Formula  Symmetry  System  Theory  Result
VFe2Sn3  Cmmm  -  GAM  DOS near EF (about ±0.4 eV) 0.792 states/eV per atom; spin polarization P close to the Fermi level -4.43 %; highest spin moment of any atom 2.585 μB
Ni3Ti-type TiPt3  -  cadmium dopant on a titanium site (site 2 of 2), on 1 of 8 sublattice sites  DFT-r2SCAN  DOS near EF (about ±0.4 eV) 0.457 states/eV per atom